Sc2TiRu3Si3 (Amm2, orthorhombic) was studied in r2SCAN, where its average DOS within approximately ±0.2 eV of the Fermi level equals 0.331 states/eV per atom. An atomically thin sheet of TiSTe (P2/m, monoclinic) (4 layers) was studied in r2SCAN+D3(BJ), where its average nearest-neighbor distance equals 2.531 Å, its height difference Δz between the highest and lowest atoms equals 23.07 Å and its mean interlayer distance equals 6.447 Å.